| Formula | Space group | System | Method | Remark | Result | experiment |
|---|---|---|---|---|---|---|
| Na3BiO4 | P2/c | - | DFT (LDA) | doubtful: it includes the strain energy of another functional's geometry | formation energy -1.64 eV per atom | formation enthalpy -291 kcal/mol (298 K) |
| OSc₂Zr(101̄0) slab | P6₃/mmc | 5.4-Å-thick slab | r2SCAN+D3(BJ) | - | work function 3.19 eV | - |
| CrLaN₄Y(100) slab | P2₁/m | 10.5-Å-thick slab | OFR2 | doubtful: it includes the strain energy of another functional's geometry | surface energy 1.30 J/m² | - |
| AlPtRuTi | P4mm | - | MS1 | - | calculated band gap 0.00 eV | - |